DFT results

| compound | symmetry | case | method | remark | result |
|---|---|---|---|---|---|
| CaF2-type CoSi2 | - | (001)-plane biaxial strain: +1.5% | GFN1-xTB (tight binding) | - | wavenumber of the lowest-lying optical phonon at the Brillouin zone centre (negative if imaginary) 282.9 1/cm |
| AsP3 | Cm | - | optB88-vdW | without LO-TO splitting | highest-frequency Γ mode without LO–TO splitting 424 1/cm |
| BaCoO2 | P3121 | - | PBE+U | - | net magnetic moment μ 0.00 μB per atom |
| CaC2-type BaC2 | - | - | r2SCAN meta-GGA | - | mean atomic volume 23.4 Å3/atom |
| CdSnO2 | P4/nmm | - | PBE+D3 | - | N(E) within ~0.2 eV of EF 0.186 states/eV per atom |
| WMoN2 | P-3m1 | (0001)-plane biaxial strain: +1% | DFT (PBEsol) | - | N(E) within ~0.2 eV of EF 0.457 states/eV per atom; avg. Fermi velocity vF 7.077 10⁵ m/s |
| 1T-PtSe2 | - | (0001)-plane biaxial strain: -3% | rev-vdW-DF2 | without LO-TO splitting | highest-frequency Γ mode without LO–TO splitting 227 1/cm |
| WMoO4 | P-6m2 | ε_[1-100] = +0.5%, uniaxial | PBE+D3(BJ) | - | a-axis length 2.826 Å; c-axis lattice parameter 9.997 Å; volumetric mass density 8.284 g/cm^3; mean nearest-neighbour distance 2.038 Å; shortest O–neighbor distance in the first coordination shell 2.033 Å; longest O–X distance (X = first-shell neighbor) 2.048 Å |
| hcp Mg | P63/mmc | at 2 GPa | SCAN | - | N(E) within ~0.2 eV of EF 0.377 states/eV per atom |
| RbNbF3 | Pm-3m | at 8 GPa | DFT (PBE) | - | mean atomic volume 15.2 Å3/atom |
| Ba2SrTi2SnO9 | Cmmm | - | vdW-DF | doubtful | orientationally averaged effective hole mass (harmonic average) 1.303 m0 |
| Li8PbO6 | R-3 | - | DFT (PBEsol) | - | wavenumber of the lowest-lying optical phonon at the Brillouin zone centre (negative if imaginary) 172.9 1/cm; average electronic part of the relative permittivity 3.696; static refractive index n(0) averaged over directions 1.923; linear birefringence (e-ray index minus o-ray index) 0.054 |